First-principles data

compound  case  functional  remark  electric quadrupole coupling constant C_Q of the O-17 nucleus [MHz]
glassy InGaZnO4  O atom (bonded to 1 Ga and 2 Zn; 3.24 Å from the defect) at interstitial H (charge +1; as a hydroxyl; nearest metals In at 2.5 Å, Ga at 2.6 Å, Ga at 2.7 Å, Zn at 2.7 Å and In at 3.0 Å)  LAK on r2SCAN geometries  such values missed their lab check; a learned potential made the glass  4.50